Crystal; Symmetry; System; Method; Remark; Result
Si2Br; #166; -; r2SCAN+rVV10; -; "mass per unit volume 3.082 g/cm3; average nearest-neighbor distance ⟨d_NN⟩ 2.271 Å; unit-cell parameter a 3.870 Å; lattice constant c 33.91 Å; Br-site bond distance averaged over the first neighbor shell 2.229 Å"
Cd3Zn4Se7; #160; +1% biaxial strain in the (0001) plane; r2SCAN; -; "energy relative to the unstrained structure 1.605 meV/atom; ⟨σ_∥⟩ (tension positive) 1.004 GPa"
RbSiH2; #5; -; r2SCAN; -; "shortest Si–neighbor distance in the first coordination shell 1.536 Å; longest Si bond length in the first coordination shell 1.543 Å"
Zr3GeO8; #121; -; HSE12s; -; theoretical direct gap E_g,dir 6.263 eV
AlGaO2Cl2; Pmm2; -; AFQMC; -; cohesive energy 4.662 eV per atom
ReSTe; P-6m2; -; rVV10; -; "mass per unit volume 8.679 g/cm3; average nearest-neighbor distance ⟨d_NN⟩ 2.592 Å; unit-cell parameter a 3.413 Å; lattice constant c 13.12 Å; average of the 6 shortest interatomic distances from the Re site 2.592 Å"
NbS2; #166; at 1 GPa; HSE06+D3(BJ); -; "density of states N(E) averaged over approximately E_F ± 0.2 eV 0.446 states/eV per atom; mean Fermi speed 5.769 10⁵ m/s"
Fe3Ni2; C2/m; -; EAM (force field); without LO-TO splitting; highest phonon wavenumber at q = 0 (without LO–TO splitting) 300 1/cm